Calculated properties

compound & symmetry & functional & remark & result & observed \\
\hline
MnFe4F15 & C2/c, #15 & r2SCAN+U & - & net magnetization 0.00 μB/atom & - \\
EuGa2 & P6/mmm, #191 & DFT (PBE) & - & largest atom-resolved magnetic moment 6.76 μB; net magnetization 1.13 T; magnitude of the spin polarisation of the Fermi-level density of states 51 %; E(lowest non-FM order) − E(FM) 2 meV per magnetic atom & - \\
orthorhombic BaCeO3 & Pnma, #62 & DFT (r2SCAN) & - & density 6.30 g/cc; decomposition energy ΔEd (compound minus competing phases) -39 meV atom⁻¹; cohesive energy (E_coh) 6.33 eV per atom & density 6.355 g/cm³ (perovskite type, X-ray cell volume) \\
TlZnScTe3 & R3m & r2SCAN+rVV10 & - & volume 30.3 Å³/atom & - \\
LiMg2B & P-3m1, #164 & DFT (r2SCAN) & - & density 1.62 g/cc; decomposition energy ΔEd (compound minus competing phases) 46 meV atom⁻¹; cohesive energy (E_coh) 2.87 eV per atom; density of states at the Fermi energy 0.32 per eV per atom & - \\
PaCl4F & I4/m & r2SCAN+rVV10 & - & density 3.91 g/cc; decomposition energy ΔEd (compound minus competing phases) 17 meV atom⁻¹; cohesive energy (E_coh) 4.68 eV per atom & - \\
LaRu4AlGe3 & I4mm, #107 & DFT (r2SCAN) & - & net magnetization 0.00 μB/atom & - \\
SrLaRu4As4 & C2/m, #12 & DFT (r2SCAN) & - & volume 19.4 Å³/atom & - \\
MgSiO3 post-perovskite & - & hybrid DFT (HSE06) & - & theoretical VBM–CBM gap 7.10 eV & MgSiO3 (enstatite, Pbca): band gap 8.8 eV (300 K, normal-incidence specular reflectance) \\
Au2HgP2 & Cmcm, #63 & DFT (r2SCAN) & - & heat of formation -0.20 eV per atom & - \\
CrRuOs & Ama2 & DFT (r2SCAN) & - & density 14.14 g/cc; decomposition energy ΔEd (compound minus competing phases) 122 meV atom⁻¹; cohesive energy (E_coh) 5.85 eV per atom; density of states at the Fermi energy 0.84 per eV per atom & - \\
CrAs2O7 & P1, #1 & DFT (r2SCAN) & the magnetic order is undecided & net magnetization 0.20 μB/atom & - \\
K3BCl6 & C2/m, #12 & hybrid DFT (HSE06) & - & theoretical minimum vertical gap between the valence and conduction bands 4.20 eV & - \\
CoNbO4 & C2/m, #12 & r2SCAN, on the structure from r2SCAN+U, of the electrons alone, at long wavelengths & - & refractive index n (r2SCAN) 2.637; optical birefringence from the r2SCAN functional 0.539 & - \\
YbHf2Ta3Ge3 & I4/mmm, #139 & DFT (r2SCAN) & - & volume 19.1 Å³/atom & - \\
NiVO(PO4) & C2/c, #15 & DFT (r2SCAN) & - & largest atom-resolved magnetic moment 1.68 μB; net magnetization 0.54 T; E(lowest non-FM order) − E(FM) 1.1 meV per magnetic atom & - \\
rhombohedral BiFeO3 & - & hybrid DFT (HSE06) & - & heat of formation -1.42 eV per atom & - \\
HfFeSb & Pnma, #62 & DFT (PBE) & - & volume 18.0 Å³/atom & - \\
ordered Mg0.5Zn0.5MnCo2 & P4/mmm, #123 & DFT (r2SCAN) & - & heat of formation 0.09 eV per atom & - \\
LaPS & P2_1/m, #11 & DFT (PBE) & - & density 4.80 g/cc; decomposition energy ΔEd (compound minus competing phases) -62 meV atom⁻¹; cohesive energy (E_coh) 5.26 eV per atom & - \\
UOS & P4/nmm & r2SCAN+rVV10 & - & heat of formation -2.82 eV per atom & - \\
YbMg2As2 & P-3m1, #164 & DFT (r2SCAN) & - & density 5.42 g/cc; decomposition energy ΔEd (compound minus competing phases) -92 meV atom⁻¹; cohesive energy (E_coh) 3.35 eV per atom; density of states at the Fermi energy 0.14 per eV per atom & - \\
PtHg & P4/mmm, #123 & DFT (r2SCAN) & - & modulus of elasticity in shear 36 GPa; E 102 GPa & - \\
GdCr2B6 & Immm & DFT (r2SCAN) & - & largest atom-resolved magnetic moment 6.97 μB; net magnetization 0.84 T; magnitude of the spin polarisation of the Fermi-level density of states 19 % & - \\